DFT results

CdIn2SnO6 (R3), neutral Cd-on-In antisite (site 2 of 2), 30-atom cell, from the pure elements by MACE-MPA-0 (machine-learned potential) → E_f 2.0 eV
tetragonal ZnNi2Se4 (I4_1/amd, no. 141), neutral Zn-on-Ni antisite, 28-atom cell, chemical potentials of the pure elements by hybrid DFT (HSE06) (remark: doubtful: it includes the strain energy of another functional's geometry) → E_f -0.5 eV
orthorhombic SrGa2S2Se2 (Cccm, no. 66), neutral S-on-Se antisite, 42-atom cell, chemical potentials of the pure elements by DFT (PBEsol) → E_f -0.3 eV
ScIn4AlN6 (C2), neutral Sc-on-In antisite (site 4 of 4), 36-atom cell, from the pure elements by MACE-MPA-0 (machine-learned potential) → E_f -3.3 eV
orthorhombic ordered GaAs0.125Sb0.875 (Amm2, no. 38), neutral vacancy on the Sb sublattice (site 2 of 4), 32-atom cell, chemical potentials of the pure elements by DFT (r2SCAN) → E_f 3.1 eV
trigonal TaWC (P-3m1, no. 164), neutral vacancy on the C sublattice (next to 6 W), 48-atom cell, chemical potentials of the pure elements by hybrid DFT (HSE06) (remark: doubtful: it includes the strain energy of another functional's geometry) → E_f 0.5 eV
orthorhombic BaScCuTe3 (Cmcm, no. 63), neutral interstitial H atom, 36-atom cell, chemical potentials of the pure elements by MACE-MPA-0+D3(BJ) (machine-learned potential) → E_f 0.7 eV
trigonal La3Te2S (P-3m1, no. 164), neutral vacancy on the S sublattice, 24-atom cell, chemical potentials of the pure elements by vdW-DF-C09 (remark: doubtful: it includes the strain energy of another functional's geometry) → E_f 5.5 eV
Hf3PtSe8 (P-3m1), neutral Hf vacancy (site 2 of 2), 36-atom cell, from the pure elements by PET-OMAD-S+D3(BJ) (machine-learned potential) → E_f 7.1 eV
cubic Zr3TiO (Pm-3m, no. 221), neutral vacancy on the O sublattice, 35-atom cell, chemical potentials of the pure elements by hybrid DFT (HSE06) (remark: doubtful: it includes the strain energy of another functional's geometry) → E_f 6.3 eV
triclinic In3Ga4AsSb6 (P1, no. 1), neutral As-on-Ga antisite (site 1 of 4), 28-atom cell, chemical potentials of the pure elements by TM (remark: doubtful: it includes the strain energy of another functional's geometry) → E_f 1.3 eV
triclinic La2Y3ScTe6 (P-1, no. 2), neutral vacancy on the La sublattice, 36-atom cell, chemical potentials of the pure elements by DFT (PBEsol) → E_f 1.2 eV